Computed values

BaCrSeO₆(101̄) slab in C2, terminated by O over BaCrSeO₃ by r2SCAN -> E − E_VBM of occupied surface states 0.53 eV, tensile surface stress τ averaged over in-plane directions 0.4 N/m
wollastonite (CaSiO3) in P-1, (001) surface, ending in O over Ca and SiO by r2SCAN -> E − E_VBM of occupied surface states 0.43 eV, empty surface state depth below EC 0.26 eV, tensile surface stress τ averaged over in-plane directions 0.5 N/m
NaBaPdH₃(101̄0) slab in P6₃/mmc, terminated by half a layer of Na over 2 H by r2SCAN -> E − E_VBM of occupied surface states 0.22 eV, tensile surface stress τ averaged over in-plane directions 0.6 N/m
BaYCuTe₃(001) slab in Cmcm, terminated by half a layer of BaCuTe over Te by r²SCAN+rVV10 -> E − E_VBM of occupied surface states 0.17 eV, tensile surface stress τ averaged over in-plane directions 0.0 N/m
K₂(H₆TeO₆)(SeO₄) in C2/c, (101̄) face, terminated by K over H by r2SCAN -> E − E_VBM of occupied surface states 0.15 eV, tensile surface stress τ averaged over in-plane directions 0.0 N/m
B1 BaSe(110) slab, terminated by half a layer of BaSe over BaSe by r²SCAN+rVV10 -> E − E_VBM of occupied surface states 0.16 eV, tensile surface stress τ averaged over in-plane directions 0.3 N/m
GeF₃(100) slab in Fm3̄m, terminated by F over Ge₂F₄ by r2SCAN -> E − E_VBM of occupied surface states 0.14 eV, empty surface state depth below EC 0.18 eV, tensile surface stress τ averaged over in-plane directions 0.4 N/m
La₆IrO₁₂(0001) slab in R3̄, terminated by 3 O over 3 O and 3 La by r2SCAN -> E − E_VBM of occupied surface states 0.29 eV, tensile surface stress τ averaged over in-plane directions 1.3 N/m
LaZr2F11 in Ibam, (100) surface, ending in 2 F over ZrF by r2SCAN -> E − E_VBM of occupied surface states 0.48 eV, tensile surface stress τ averaged over in-plane directions 0.1 N/m
K₄SnO₄(1̄13) slab in P1̄, terminated by O over K by r2SCAN -> E − E_VBM of occupied surface states 1.89 eV, empty surface state depth below EC 0.80 eV, tensile surface stress τ averaged over in-plane directions 0.2 N/m
Cr₂XeF₁₀(001) slab in P1̄, terminated by F over CrF, F, F, Xe and F by r²SCAN+U+rVV10 -> E − E_VBM of occupied surface states 0.17 eV, tensile surface stress τ averaged over in-plane directions 0.3 N/m
Ba3Ir(CN)3 in P63/m, (0001) surface, ending in Ba3Ir(CN)3 over Ba3Ir(CN)3 by r2SCAN -> E − E_VBM of occupied surface states 0.38 eV, tensile surface stress τ averaged over in-plane directions 0.7 N/m
Na₂CrO₄·4H₂O(011) slab in P2₁/c, terminated by H over half a layer of O, half a layer of O, H, NaH₂ and OH₂ by r2SCAN -> E − E_VBM of occupied surface states 0.91 eV, tensile surface stress τ averaged over in-plane directions 0.1 N/m
La3NiInS7 in P63, (10-10) surface, ending in S over S and La by r2SCAN -> E − E_VBM of occupied surface states 0.21 eV, empty surface state depth below EC 0.24 eV, tensile surface stress τ averaged over in-plane directions 1.4 N/m
K2Zn(NH2)4 in P-1, (100) surface, ending in 3 H (out of 4 H) over half a plane of N, N, H (out of 4 H) and Zn by r2SCAN -> E − E_VBM of occupied surface states 0.20 eV, tensile surface stress τ averaged over in-plane directions 0.1 N/m
SrAl2O(BO3)2 in R-3c, (01-12) surface, ending in half a plane of O over half a plane of Sr, half a plane of O and B by r2SCAN -> E − E_VBM of occupied surface states 2.39 eV, empty surface state depth below EC 0.31 eV, tensile surface stress τ averaged over in-plane directions 1.1 N/m
Sr₂BiGaO₆(101) slab in I4/m, terminated by half a layer of Ga over O by r2SCAN -> E − E_VBM of occupied surface states 0.36 eV, tensile surface stress τ averaged over in-plane directions -1.2 N/m
KNH₂SO₃(100) slab in Pbcm, terminated by O over S by r2SCAN -> E − E_VBM of occupied surface states 0.40 eV, empty surface state depth below EC 0.24 eV, tensile surface stress τ averaged over in-plane directions 0.0 N/m
olivine-type Mg₂SnSe₄(010) slab, terminated by half a layer of MgSe₂ over MgSnSe₂ by r²SCAN+rVV10 -> E − E_VBM of occupied surface states 0.59 eV, tensile surface stress τ averaged over in-plane directions -0.2 N/m
Sr₂ScNbO₆(101̄) slab in P2₁/c, terminated by O over O and O by r2SCAN -> E − E_VBM of occupied surface states 0.36 eV, tensile surface stress τ averaged over in-plane directions 0.9 N/m